Computed values

B-for-Ge substitution at site 3 in plane 1 of the a-Ti<sub>0.50</sub>(Si,Ge)0.50-on-Si<sub>0.5</sub>Ge<sub>0.5</sub> contact (coordination 4 Ti + 2 Ge + 1 Si, sample 4); r²SCAN; volume change on adding the dopant: -10.2 Å³; residual energy (dopant removed): 0.00050 eV; abs(ΔV) remaining after removal of the dopant: 0.42 Å³
As for Ge in plane 4 (site 3, with 2 Ge and 2 Si as neighbours) at a contact of amorphous Ti0.50(Si,Ge)0.50 on Si0.5Ge0.5, sample 22; r²SCAN; volume change on adding the dopant: 1.77 Å³; residual energy (dopant removed): 0.00074 eV; abs(ΔV) remaining after removal of the dopant: 0.31 Å³
Sb for Si in plane 2 (site 4, with 1 Ti and 4 Si as neighbours) at a contact of amorphous Ti0.62Si0.38 on Si, sample 2; r²SCAN; volume change on adding the dopant: 9.46 Å³; residual energy (dopant removed): 0.00077 eV; abs(ΔV) remaining after removal of the dopant: 0.19 Å³
substitutional phosphorus impurity at the a-Ti<sub>0.50</sub>(Si,Ge)0.50-on-Si<sub>0.5</sub>Ge<sub>0.5</sub> contact (sample 15, atomic plane 2, Si site 1, first shell of 2 Ge and 2 Si); r²SCAN; volume change on adding the dopant: 0.0874 Å³; residual energy (dopant removed): 0.00077 eV; abs(ΔV) remaining after removal of the dopant: 0.10 Å³
substitutional indium impurity at the a-Ti<sub>0.62</sub>(Si,Ge)0.38-on-Si<sub>0.5</sub>Ge<sub>0.5</sub> contact (sample 1, atomic plane 4, Si site 1, first shell of 2 Ge and 2 Si); r²SCAN; volume change on adding the dopant: 7.99 Å³; residual energy (dopant removed): 0.00044 eV; abs(ΔV) remaining after removal of the dopant: 0.019 Å³
B_Si at the a-Ti<sub>0.33</sub>Si<sub>0.67</sub>/Si contact (plane 5, site 4, 4 Si neighbours, sample 4); r²SCAN; volume change on adding the dopant: -9.28 Å³; residual energy (dopant removed): 0.0021 eV; abs(ΔV) remaining after removal of the dopant: 0.070 Å³
interstitial C in an amorphous Ti<sub>0.50</sub>(Si,Ge)0.50 contact film on Si<sub>0.5</sub>Ge<sub>0.5</sub> (site 3, 1 Ti and 4 Ge neighbors, sample 16); r²SCAN; volume change on adding the dopant: 10.9 Å³; residual energy (dopant removed): 0.00087 eV; abs(ΔV) remaining after removal of the dopant: 0.46 Å³
substitutional Al on Si site 3 (2 Ti and 4 Si neighbors) in layer 2 of the a-Ti<sub>0.50</sub>Si<sub>0.50</sub>/Si interface (sample 14); r²SCAN; volume change on adding the dopant: 0.0603 Å³; residual energy (dopant removed): 5e-05 eV; abs(ΔV) remaining after removal of the dopant: 0.035 Å³